compound  system  functional  remark  result
amorphous Al2O3 with 7.2 OH per nm²  surface Al atom (bonded to 5 O, and to O of the adsorbate; 2.0 Å below the adsorbate-free surface's top heavy atom) beside intact adsorbed hexafluoroacetylacetone (enol), coverage 0.90 per nm²  HSE06 ΔSCF on r²SCAN+rVV10 geometries  its lab check passed, but had no case like this; one small patch, and a learned potential made the glass; the surface is metastable, as it has a lower form; its calibration, in a metal, may not carry over  Al 2p3/2 BE (vs. E_vac of the adsorbate-free surface, one-point calibration to experiment) 79.93 eV
clean NiAl(110)  surface Al atom (bonded to 6 Ni and 4 Al, and to C of the adsorbate; level with the adsorbate-free surface's top heavy atom; one of 2 alike) beside intact adsorbed CF, adsorption density 1.08 nm⁻²  PBEsol ΔSCF on r²SCAN+rVV10 geometries  its lab check passed, but had no case like this; its calibration, in a metal, may not carry over; at best metastable, as a reacted form is lower  BE(Al 2p3/2) relative to the Fermi edge with single-line experimental calibration 72.59 eV